Calculated properties

According to MS-PBEl, SrBa$_{5}$B$_{2}$P$_{2}$O$_{6}$ (space group P-6m2) has an enthalpy of mixing ΔH$_{mix}$ from the P63/mmc end members Sr$_{3}$BPO$_{3}$ and Ba$_{3}$BPO$_{3}$ of -0.362 meV atom⁻¹.
According to MS-PBEl, BaSr2BPO3 (space group P63mc) has an enthalpy of mixing ΔH$_{mix}$ from the P63/mmc end members Sr$_{3}$BPO$_{3}$ and Ba$_{3}$BPO$_{3}$ of -3.690 meV atom⁻¹.